{"compound": "rhombohedral BaTiO3", "system": "Ni_i", "method": "r2SCAN", "distance between Ni and its nearest neighbor O in the +4 charge state [Å]": 1.80, "distance between Ni and its nearest neighbor O in the +3 charge state [Å]": 1.80, "distance between Ni and its nearest neighbor O in the +2 charge state [Å]": 1.87, "distance between Ni and its nearest neighbor O in the +1 charge state [Å]": 1.96, "distance between Ni and its nearest neighbor O in the 0 charge state [Å]": 1.78}
{"compound": "C-type Dy2O3", "system": "Ni_i", "method": "DD-RSH-CAM", "distance between Ni and its nearest neighbor O in the +4 charge state [Å]": 2.00, "distance between Ni and its nearest neighbor O in the +2 charge state [Å]": 2.14, "distance between Ni and its nearest neighbor O in the +1 charge state [Å]": 1.91, "distance between Ni and its nearest neighbor O in the 0 charge state [Å]": 1.81}